DFT results

U-Pt-Sn compound UPt2Sn (space group #194), under biaxial strain of +1.6% in the (0001) plane
functional: WC
total magnetic moment per atom: 0.33 μB/atom

Fe5Ni6Ge (iron nickel germanide) (space group #12)
functional: DFT-r2SCAN
total magnetic moment per atom: 1.51 μB/atom